DFT results

At the DFT-r2SCAN level, hexagonal Mg₃Pd₂PtZn₃ in No. 189 shows a R(450 nm) of 46 %, a R(550 nm) of 63 %, a R(633 nm) of 67 % and a R(650 nm) of 68 %.

According to DFT-r2SCAN, CrMnFeGe in F-43m has a R(450 nm) of 49 %, a R(550 nm) of 51 %, a R(633 nm) of 47 % and a R(650 nm) of 46 %.

According to DFT-r2SCAN, tetragonal Ba₂Au₃In₄Sb in No. 115 has a R(450 nm) of 55 %, a R(550 nm) of 54 %, a R(633 nm) of 55 % and a R(650 nm) of 55 %.

At the DFT-r2SCAN level, cubic Cu₈TeS₅ in No. 216 shows a R(450 nm) of 23 %, a R(550 nm) of 15 %, a R(633 nm) of 7 % and a R(650 nm) of 7 %.

According to DFT-r2SCAN, AgZn6Ga8 in R-3 has a R(450 nm) of 83 %, a R(550 nm) of 82 %, a R(633 nm) of 81 % and a R(650 nm) of 81 %.

According to DFT-r2SCAN, tetragonal SrCa₂GeN in No. 123 has a R(450 nm) of 26 %, a R(550 nm) of 18 %, a R(633 nm) of 14 % and a R(650 nm) of 19 %.

At the DFT-r2SCAN level, cubic Ca₁₂Ag₆Al in No. 204 shows a R(450 nm) of 61 %, a R(550 nm) of 67 %, a R(633 nm) of 67 % and a R(650 nm) of 67 %.

At the DFT-r2SCAN level, orthorhombic Ca₄PdGa₃ in No. 25 shows a R(450 nm) of 51 %, a R(550 nm) of 59 %, a R(633 nm) of 59 % and a R(650 nm) of 59 %.

According to DFT-r2SCAN, monoclinic Y₆PdSe₃S₂ in No. 12 has a R(450 nm) of 19 %, a R(550 nm) of 36 %, a R(633 nm) of 53 % and a R(650 nm) of 56 %.

According to DFT-r2SCAN, cubic HfCr₂ in No. 227 has a R(450 nm) of 55 %, a R(550 nm) of 60 %, a R(633 nm) of 58 % and a R(650 nm) of 58 %.

According to DFT-r2SCAN, tetragonal WFe₂Ir in No. 123 has a R(450 nm) of 58 %, a R(550 nm) of 63 %, a R(633 nm) of 63 % and a R(650 nm) of 63 %.

At the DFT-r2SCAN level, Sc4Pt2AuZn in R-3m shows a R(450 nm) of 24 %, a R(550 nm) of 38 %, a R(633 nm) of 53 % and a R(650 nm) of 55 %.

According to DFT-r2SCAN, tetragonal PtCuIn in No. 129 has a R(450 nm) of 54 %, a R(550 nm) of 65 %, a R(633 nm) of 74 % and a R(650 nm) of 76 %.

At the DFT-r2SCAN level, Pt3Zn in Cmmm shows a R(450 nm) of 59 %, a R(550 nm) of 64 %, a R(633 nm) of 69 % and a R(650 nm) of 70 %.

At the DFT-r2SCAN level, monoclinic Y₂Cu₂Ga in No. 15 shows a R(450 nm) of 43 %, a R(550 nm) of 62 %, a R(633 nm) of 65 % and a R(650 nm) of 65 %.

According to DFT-r2SCAN, LiPuN2 in I41/amd has a R(450 nm) of 28 %, a R(550 nm) of 29 %, a R(633 nm) of 25 % and a R(650 nm) of 25 %.

According to DFT-r2SCAN, tetragonal Sc₄Ag₃Ga in No. 123 has a R(450 nm) of 41 %, a R(550 nm) of 41 %, a R(633 nm) of 50 % and a R(650 nm) of 52 %.

At the DFT-r2SCAN level, tetragonal Sc₆NiRh in No. 139 shows a R(450 nm) of 41 %, a R(550 nm) of 42 %, a R(633 nm) of 47 % and a R(650 nm) of 49 %.

According to DFT-r2SCAN, filled skutterudite CaFe₄P₁₂ has a R(450 nm) of 47 %, a R(550 nm) of 45 %, a R(633 nm) of 40 % and a R(650 nm) of 40 %.

According to DFT-r2SCAN, cubic PrSn₃ in No. 221 has a R(450 nm) of 69 %, a R(550 nm) of 71 %, a R(633 nm) of 74 % and a R(650 nm) of 75 %.

According to DFT-r2SCAN, Sc3Zn3O in Fd-3m has a R(450 nm) of 44 %, a R(550 nm) of 48 %, a R(633 nm) of 56 % and a R(650 nm) of 58 %.

At the DFT-r2SCAN level, orthorhombic La₃CO₂ in No. 71 shows a R(450 nm) of 17 %, a R(550 nm) of 22 %, a R(633 nm) of 24 % and a R(650 nm) of 26 %.

According to DFT-r2SCAN, tetragonal Ru₄RhGa₅ in No. 123 has a R(450 nm) of 43 %, a R(550 nm) of 37 %, a R(633 nm) of 32 % and a R(650 nm) of 34 %.

At the DFT-r2SCAN level, tetragonal Co₂FeGa in No. 123 shows a R(450 nm) of 64 %, a R(550 nm) of 57 %, a R(633 nm) of 56 % and a R(650 nm) of 56 %.